Q: What does r²SCAN+rVV10 give for C4H8Cl2NpO3 [C2/c]?
A: The energy of formation is -0.89 eV/atom.

Q: What does r²SCAN give for tetragonal FeNi12Ga3 [P4/mmm, tetragonal]?
A: The energy of formation is -0.24 eV/atom.

Task: estimate the r²SCAN result for monoclinic Y3Ni2Zn4 [C2/m, monoclinic].
Answer: energy of formation -0.40 eV/atom

Task: estimate the r²SCAN+rVV10 result for Sr5RhCl5 [C2/m].
Answer: energy of formation -1.97 eV/atom